{"formula": "Rb2CdZnF6", "sg": "Fm-3m", "xc": "AM05", "formation energy [eV/atom]": -2.53}
{"formula": "YInS2", "sg": "R-3m", "xc": "SevenNet-l3i5 (machine-learned potential)", "remark": "without LO-TO splitting", "highest zone-center phonon frequency [cm-1]": 234}
{"formula": "Mg2CdZnO4", "sg": "P-42m", "xc": "PBEsol", "volume [Å³/atom]": 12.9}
{"formula": "MgTiCuZn", "sg": "F-43m", "case": "+2% biaxial strain in the (110) plane", "xc": "HSE06", "density of states within about 0.2 eV of the Fermi level [states/eV per atom]": 0.423, "mean Fermi velocity [10⁵ m/s]": 5.409, "energy relative to the unstrained cell [meV/atom]": 7.188, "mean in-plane stress, positive in tension [GPa]": 3.652}
{"formula": "ε-titanium monoxide", "case": "(10-10) in-plane biaxial strain of -2.4%", "xc": "HSE06", "theoretical band gap [eV]": 0.00}
{"formula": "LaNiZnGa2", "sg": "I-4m2", "xc": "optB88-vdW", "density of states within about 0.2 eV of the Fermi level [states/eV per atom]": 0.791}
{"formula": "MoPd4", "sg": "R-3m", "xc": "MACE-MPA-0 (machine-learned potential)", "volume [Å³/atom]": 15.4}
{"formula": "Y2OS2", "sg": "Cmc21", "xc": "LDA", "remark": "doubtful: it includes the strain energy of another functional's geometry", "formation energy [eV/atom]": -2.98}
{"formula": "ordered WSe1.5Te0.5", "sg": "P3m1", "xc": "evGW0@r2SCAN", "theoretical band gap [eV]": 1.29}
{"formula": "HgSnBiAs", "sg": "I212121", "xc": "HISS", "theoretical band gap [eV]": 0.00}
{"formula": "beta-beryllium oxide", "case": "uniaxially strained by +1.5% along [100]", "xc": "LDA", "remark": "without LO-TO splitting", "highest zone-center phonon frequency [cm-1]": 986, "measured": "unstrained BeO (bromellite, P63mc): highest zone-centre phonon = 1097 cm⁻¹ (Raman)"}
{"formula": "Ag2GeTe2S", "sg": "Cmc21", "case": "pressurized to 1 GPa", "xc": "PET-OMat-S+D3(BJ) (machine-learned potential)", "remark": "without LO-TO splitting", "highest zone-center phonon frequency [cm-1]": 327}